[transition-state theory on optB88-vdW//r2SCAN+rVV10] amorphous Si3N4 with 4.3 NH2 and 4.3 NH per nm², carrying the product of Ru(tmm)(CO)3 → Ru(tmm)(CO)2* + CO, reaction Ru(tmm)(CO)2* + H2 → Ru(tmm)(CO)2(H2) (which leaves the surface), 1.16 nm² surface unit cell, gas-phase pressure of 10 Pa (remark: not checked against measurements; a higher saddle may lie on the way; its edge-sharing tetrahedra may be unusually reactive; one patch of a glass that a learned potential made; the slab has a lower form): log10 of the net rate per site in s⁻¹, ignoring competing reactions (150 °C) = -5.6, log10 of the net rate per site in s⁻¹, ignoring competing reactions (250 °C) = -3.7, log10 of the net rate per site in s⁻¹, ignoring competing reactions (350 °C) = -2.3, log10 of the net rate per site in s⁻¹, ignoring competing reactions (450 °C) = -1.3
[transition-state theory on optB88-vdW//r2SCAN+rVV10] amorphous Al2O3 surface with an OH density of 7.2 nm⁻², reaction Mo(MeCp)(CO)2(NO) → Mo(MeCp)(CO)(NO)* + CO (Mo(MeCp)(CO)2(NO) = dicarbonyl(methylcyclopentadienyl)(nitrosyl)molybdenum) at a full inhibitor layer of acetic acid (bound by AcOH + OH* → C2H3O2* + H2O; 5.4 per nm²), less one molecule per cell,, 1.11 nm² surface unit cell, gas-phase pressure of 10 Pa (remark: not checked against measurements; one patch of a glass that a learned potential made; the reference layer relaxed to a lower form; the slab has a lower form; with estimated vibrations): log10 of the net rate per site in s⁻¹, ignoring competing reactions (150 °C) = -26.3, log10 of the net rate per site in s⁻¹, ignoring competing reactions (250 °C) = -21.7, log10 of the net rate per site in s⁻¹, ignoring competing reactions (350 °C) = -18.7